DFT results

## ReCuAgCl6 in R-3
hybrid DFT (HSE06) results
calculated least direct gap: 2.33 eV
calculated band gap with spin-orbit coupling: 2.15 eV